Calculated properties

r2SCAN+rVV10//rev-vdW-DF2 run on TiCl4* → TiCl3* + Cl* on Ti-precovered, Al-terminated Al3Ti(110) (17.9 Ti/nm²), 1.4 nm² cell (remark: the same calculation in rev-vdW-DF2 missed its lab check on clean surfaces' barriers; the surface itself rearranges) finished: energy of the transition state relative to the gas-phase reactant = -7.11 eV, energy of the transition state less that on the clean surface, both relative to the gas = -5.16 eV
HSE06 run on interstitial O near the interface of amorphous SiO2 on amorphous InGaZnO4, 4.7 Å into the amorphous InGaZnO4 from interface 1, bonded to 1 Ga + 1 In + 1 O at charge +2, bonded to 2 Ga + 2 In at charge -2, Fermi level at the VBM of amorphous InGaZnO4, against O2 molecules (remark: one site in one model; the defect moves or rebonds away from this site; not checked against measurements) finished: formation energy (charge 0) = 1.07 eV